DFT results

* otherwise H-covered Si(110), band of the Si-H stretch of SiH bonded to Si (one mode per cell) at the reacting site after the step SiH3* → SiH* + H2(g) (at two bonded surface atoms (Si-SiH3 and Si-H)), 1.3 nm² cell: PBEsol (remark: the product may have lower forms) mean length of the bonds involved in the stretch 1.543 Å
* amorphous oxide with a metal composition of In:Ga:Zn = 1:1:4, O atom (bonded to 1 In and 3 Zn; 3.83 Å from the defect) at interstitial H (charge +1; as a hydroxyl; nearest metals Zn at 2.3 Å, Ga at 2.5 Å, Zn at 2.5 Å, In at 2.6 Å and Zn at 2.9 Å): r2SCAN (remark: such values missed their lab check; a learned potential made the glass; includes a lasting rearrangement of the glass) ¹⁷O NMR quadrupolar coupling parameter C_Q 1.89 MHz, quadrupolar asymmetry 0.32
* bare W(110) versus methylated amorphous SiO2 (a model of SiOCH), with 2.8 Si-CH3 and 1.4 OH per nm², initial uptake of bis(ethylcyclopentadienyl)ruthenium with no inhibitor, precursor at 10 Pa: transition-state theory on r2SCAN+rVV10 (no better than guessing on published processes) (remark: this method missed its lab check on sticking probabilities; first steps on ideal surfaces, not a film's selectivity; one patch of a glass that a learned potential made; the slab may have a lower form; this approach missed its lab check on selectivity; uptake on SiOCH may be too high; uptake on W(110) may be too high) log10(R_W(110)/R_SiOCH) for uptake at 250 °C 18.6, log10(R_W(110)/R_SiOCH) for uptake at 350 °C 15.6
* cubic Laves phase Al2Lu: PBEsol + Boltzmann transport (remark: the same calculation in r2SCAN missed its lab check) EMFP at 295 K (ρλ product / phonon-limited resistivity) 5.72 nm, current-weighted electron MFP at 295 K 6.85 nm
* the gas-phase dissociative electron attachment e⁻ + CHF2CN → CF2CN⁻ + H, parent molecule: difluoroacetonitrile: r2SCAN-D4//ωB97X-D3(BJ) (remark: not checked against measurements) 0 K thermochemical threshold energy 2.03 eV
* clean Si(001)-2×1, with its top layer of Ge, reaction SiH2Cl2(g) → SiHCl2* + H* (dissociative adsorption) at the two atoms of one dimer (bare Ge and bare Ge), 2.36 nm² cell: rev-vdW-DF2//r2SCAN+rVV10 (remark: r2SCAN+rVV10 missed its lab check on barriers) activation barrier from the adsorbed state 0.64 eV, relative energy of the transition state (zero = separated reactants) 0.20 eV, reverse barrier height Eb,rev 1.70 eV, overall energy barrier (largest rise from any state to a later one) 0.64 eV
* TiN (space group Fm-3m), (601) surface, unreconstructed, vicinal to (100): r2SCAN+rVV10 on rescaled PBEsol geometries (remark: not checked against measurements) specific surface energy 2.08 J m⁻²
* the reaction W(CH3)5* → W(CH3)4* + CH3* on W(110): optB88-vdW//rev-vdW-DF2 (remark: this method puts whole depositions too far uphill) surface reaction energy ΔE, each adsorbate in its own cell -0.68 eV
* reaction Mo(cyclo[C(CHCH3)CHCHCHCH])(EtCp)* → Mo(EtCp)* + cyclo[C(CHCH3)CHCHCHCH]* on Mo(110): r2SCAN+rVV10//rev-vdW-DF2 (remark: this method puts whole depositions too far uphill) surface reaction energy ΔE, each adsorbate in its own cell -0.16 eV
* a free-standing (111) film of 5 cation layers cut from rhombohedral (R3) HfO2, indexed on a 5.1 × 5.1 × 5.1 Å cell, with 2 H2O taken up on each face per 44 Å² cell, faces named by its polarization as cut: PBEsol on r2SCAN+rVV10 geometries (remark: not checked against measurements) ΔE_bulk of the parent phase relative to the m-phase (P21/c) 192.5 meV per cation
* Cu(100) with 3.9 F per nm² on its terrace, etch step *CuF + *F → CuF2(g) (the Cu is an adatom, and takes F from the terrace), 1.01 nm² cell: r2SCAN+rVV10 zero-point correction to the activation barrier -0.01 eV
* the gas-phase reaction Al(tBu)3 → AlH(tBu)2 + Me2C=CH2: PBE0-D3(BJ) (remark: the same calculation in ωB97M-V missed its lab check) one-step activation enthalpy at 298 K 117.2 kJ mol⁻¹, activation entropy ΔS‡ at T = 298 K and p = 1 bar for a single step -5 J/(mol K)
* elementary step Al(C2H5)2* + RuF5* → Al(C2H5)2F* + RuF4* on Al-terminated RuAl(100): harmonic transition-state theory on rev-vdW-DF2 (remark: this method missed its lab check on barriers) log10 of the reverse rate coefficient in s⁻¹ per surface site at 300 °C, for unit coverages of the reacting species -11.6
* tungsten incorporated substitutionally at one site in the highest atomic plane of the stepped ruthenium (10-15) surface: BEEF-vdW on rescaled rev-vdW-DF2 geometries (remark: the same calculation in rev-vdW-DF2 missed its lab check on pure metals) ΔE_sub (W from W(s), Ru to Ru(s)) 0.16 eV, segregation energy relative to the equivalent site 3.9 Å below the surface (negative if this site is favored) 0.50 eV
* zinc-blende SiC, B interstitial defect (B_i), N_defect = 1e20 cm^-3, charge state +1, free-carrier scattering omitted: r2SCAN + T-matrix and Boltzmann transport (remark: this method missed its lab check on dopants that give free carriers; the defect's scattering is probably a little low) average defect scattering rate of 2 THz phonons from the force-constant difference alone 0.077 ns⁻¹, average defect scattering rate of 3 THz phonons from the force-constant difference alone 0.45 ns⁻¹, average defect scattering rate of 4 THz phonons from the force-constant difference alone 1.7 ns⁻¹, average defect scattering rate of 6 THz phonons from the force-constant difference alone 19 ns⁻¹, average defect scattering rate of 8 THz phonons from the force-constant difference alone 110 ns⁻¹, average defect scattering rate of 12 THz phonons from the force-constant difference alone 99 ns⁻¹
* isolated neutral Li–Ne atom pair, lowest-lying electronic state obtained: scalar-relativistic r2SCAN E(HOMO) at a distance of 1.2 Å -2.90 eV, E(HOMO) at a distance of 1.3 Å -2.89 eV, E(HOMO) at a distance of 1.4 Å -2.88 eV, E(HOMO) at a distance of 1.5 Å -2.88 eV, E(HOMO) at a distance of 1.6 Å -2.89 eV, E(HOMO) at a distance of 1.8 Å -2.92 eV
* a-HfO2 on a-In3GaZn2O8, Zn atom (bonded to 4 O at 1.93 to 2.02 Å; 7.0 Å into the amorphous In3GaZn2O8 from the interface) in a stack: PBEsol ΔSCF on HSE06 geometries (remark: atoms' shifts narrowly missed their lab check; one small model of the interface) Zn 2p core-level shift with respect to the mean binding energy in the a-In3GaZn2O8 interior 0.02 eV, Zn 2p binding-energy shift in the initial-state approximation, referenced to the mean line inside the amorphous In3GaZn2O8 layer 0.03 eV, Zn 2p binding-energy shift due to final-state effects (reference: average line inside the amorphous In3GaZn2O8 film) -0.01 eV
* rutile-phase TiO2, (111) film, 25% of the mismatch with MoO2 accommodated elastically, space group C2/c: PBEsol (remark: not checked against measurements) calculated bandgap 1.90 eV
* gaseous GaH(OMe)2, name: hydridodimethoxogallium: B2GP-PLYP-D3(BJ)//ωB97X-D3(BJ) (remark: not checked against measurements) IP_vert 10.19 eV, adiabatic ionization potential with rearrangement of the cation 8.82 eV, EA_adiab 0.30 eV, anion vertical detachment energy 1.47 eV
* amorphous In-Ga oxide (In:Ga = 1:1), O atom (bonded to 3 In and 1 Ga; 3.03 Å from the defect) at interstitial H (charge -1; as H on metal; nearest metals In at 1.9 Å, In at 2.3 Å, In at 2.7 Å, In at 3.2 Å and Ga at 3.4 Å): r2SCAN (remark: such values missed their lab check; a learned potential made the glass; usually not the lowest form at this charge) ¹⁷O NMR quadrupolar coupling parameter C_Q 2.18 MHz, quadrupolar asymmetry 0.32
* gas-phase reaction Pt(CH3)3Cp → Pt(CH3)2 + cyclo[CH(CH3)CHCHCHCH]: PBE0-D3(BJ) (remark: the same calculation in ωB97M-V missed its lab check on main-group barriers) ΔH‡(298 K), single step 192.0 kJ mol⁻¹, one-step entropy of activation (298 K, 1 bar) -20 J/(mol K)
* a vacancy of Pt in free-standing monolayer 1T-PtS2: HSE06 (remark: such sites, shapes and spins missed their lab check) total magnetic moment (spin only) in charge state +1 1 μB, total magnetic moment (spin only) in charge state 0 0.0 μB, total magnetic moment (spin only) in charge state -1 1 μB, total magnetic moment (spin only) in charge state -2 0.0 μB
* reaction CpH* → (Cp)* + H* on Si-terminated ZrSi2(021) (axes c < a < b): optB88-vdW//rev-vdW-DF2 (remark: not checked against measurements) surface reaction energy ΔE, each adsorbate in its own cell -0.07 eV
* α-cristobalite SiO2(101) with 4.9 single silanols per nm², etch step (*O)3Si(OCH3) + H2O(g) → (*O)2Si(OCH3)(OH) + *OH (H2O breaking the Si-O back bond), 1.63 nm² cell: r2SCAN+rVV10 energy of the highest occupied state of the initial slab, referenced to vacuum -7.68 eV, lowest unoccupied level of the slab relative to the vacuum level before reaction -1.42 eV, Δμz per cell (TS − initial surface, z pointing out of the surface) 0.08 e Å